First-principles data

[GGA-PBEsol] Li₂GeI₄ (space group C2/m), on the lattice of Li2SnI4 (remark: without LO-TO splitting): highest Γ-point phonon frequency = 290 cm⁻¹
[MACE-MPA-0 (machine-learned potential)] Pd₃CuIn₂ (space group P4/mmm) (remark: without LO-TO splitting): highest Γ-point phonon frequency = 169 cm⁻¹
[GGA-PBEsol] CaPtSe₆ (space group P1̄) (remark: without LO-TO splitting): highest Γ-point phonon frequency = 250 cm⁻¹
[PET-OMat-S (machine-learned potential)] V₄S₃O₃ (space group C2) (remark: without LO-TO splitting): highest Γ-point phonon frequency = 591 cm⁻¹
[r2SCAN meta-GGA] WPd₃ (space group I4/mmm), +2% uniaxial strain along [110], other dimensions held (remark: without LO-TO splitting): highest Γ-point phonon frequency = 226 cm⁻¹
[r2SCAN meta-GGA] FeGe2 (space group I4/mcm), -1.6% uniaxial strain along [001] (remark: without LO-TO splitting): highest Γ-point phonon frequency = 334 cm⁻¹
[GGA-PBEsol] Mg₂C₃ (space group Pnnm), +2.25% shear strain between [001] and [010] (remark: without LO-TO splitting): highest Γ-point phonon frequency = 1745 cm⁻¹
[rVV10] Pb₃CdSSe₃ (space group Imm2), -0.5% biaxial strain in the (001) plane (remark: without LO-TO splitting): highest Γ-point phonon frequency = 200 cm⁻¹
[GGA-PBEsol] AgPS (space group Pnma), +2.4% biaxial strain in the (001) plane, other dimensions held (remark: without LO-TO splitting): highest Γ-point phonon frequency = 483 cm⁻¹
[optB88-vdW] Cu₂ZnHfS₄ (space group I4̄2m) (remark: without LO-TO splitting): highest Γ-point phonon frequency = 363 cm⁻¹
[PET-OMat-S (machine-learned potential)] ordered InP₀.₂₅As₀.₂₅Sb₀.₅ (space group P3m1) (remark: without LO-TO splitting): highest Γ-point phonon frequency = 281 cm⁻¹
[r2SCAN meta-GGA] ZnPbHg₂SeTe₃ (space group Pmm2), on the lattice of ZnCdHg2SeTe3 (remark: without LO-TO splitting): highest Γ-point phonon frequency = 199 cm⁻¹
[MACE-MPA-0 (machine-learned potential)] Sc₃LuO₆ (space group P3m1) (remark: without LO-TO splitting): highest Γ-point phonon frequency = 601 cm⁻¹
[GGA-PBEsol] TiNbMoCo (space group F4̄3m) (remark: without LO-TO splitting): highest Γ-point phonon frequency = 254 cm⁻¹
[GGA-PBEsol] AgHg₂BSe₄ (space group I4̄), +0.8% biaxial strain in the (001) plane (remark: without LO-TO splitting): highest Γ-point phonon frequency = 536 cm⁻¹
[PET-OMAD-S (machine-learned potential)] ZrTi₅N₆ (space group P3̄m1) (remark: without LO-TO splitting): highest Γ-point phonon frequency = 616 cm⁻¹